rev-vdW-DF2 gives atomic Si adsorbed on Ni/Si-terminated NiSi(111) an adsorbate net charge from Bader charge analysis of 0.04 e, a Δφ on adsorption at 1.16 nm² per adsorbate of 0.00 eV and a highest-frequency harmonic mode of the adsorbate of 291 cm⁻¹. rev-vdW-DF2 gives CH₃N/C54-TiSi₂(131) (Si/Ti-terminated, axis convention a < b < c) an adsorbate net charge from Bader charge analysis of -1.31 e, a Δφ on adsorption at 1.11 nm² per adsorbate of -0.29 eV and a highest-frequency harmonic mode of the adsorbate of 2974 cm⁻¹. rev-vdW-DF2 predicts that SiH2F adsorbed on Si-terminated TaSi2(10-12) has an adsorbate net charge from Bader charge analysis of -0.30 e, a Δφ on adsorption at 1.53 nm² per adsorbate of -0.03 eV and a highest-frequency harmonic mode of the adsorbate of 2176 cm⁻¹. rev-vdW-DF2 gives CHNH2 adsorbed on Ir(111) an adsorbate net charge from Bader charge analysis of -0.08 e, a Δφ on adsorption at 1.03 nm² per adsorbate of -0.93 eV and a highest-frequency harmonic mode of the adsorbate of 3377 cm⁻¹. r2SCAN+rVV10 predicts that CF₄ adsorbate on a clean TiO₂(101) substrate (anatase phase) (adsorbed without dissociation, 0.86/nm²) has a Q_Bader(adsorbate), net of -0.01 e and an adsorbate-induced shift of the vacuum level of -0.22 eV. rev-vdW-DF2 predicts that adsorbed CH₂CC on Al/Rh-terminated RhAl(110) has an adsorbate net charge from Bader charge analysis of -1.11 e, a Δφ on adsorption at 1.01 nm² per adsorbate of -0.32 eV and a highest-frequency harmonic mode of the adsorbate of 3095 cm⁻¹. rev-vdW-DF2 predicts that COOH adsorbed on Si-terminated PtSi(011) (axes b < a < c) has an adsorbate net charge from Bader charge analysis of -0.68 e, a Δφ on adsorption at 1.58 nm² per adsorbate of -0.11 eV and a highest-frequency harmonic mode of the adsorbate of 3520 cm⁻¹. rev-vdW-DF2 gives the Al(CH₃CH(CH₃)O)Cl surface species on Al₃Ti(110) cut so that Al forms the outermost layer an adsorbate net charge from Bader charge analysis of -0.66 e, a Δφ on adsorption at 1.4 nm² per adsorbate of -0.15 eV and a highest-frequency harmonic mode of the adsorbate of 3026 cm⁻¹.